First-principles data

orthorhombic SnGe3O8 (Pmmm, orthorhombic), -3% biaxial strain in the (001) plane; GGA-PBE; longest Ge–X distance (X = first-shell neighbor) 2.010 angstrom; (001) out-of-plane strain 0.840 %